{"formula": "bare Ni(111)", "case": "ordered monolayer of the thiol C6HF5S (R-SH → RS* + ½ H2, R = pentafluorophenyl), 3.85 molecules per nm², 2 per cell", "xc": "rev-vdW-DF2", "remark": "not checked against measurements; uncertain by about 0.2 μB", "change in the ferromagnetic slab's spin moment on coating [μB per molecule]": -0.4}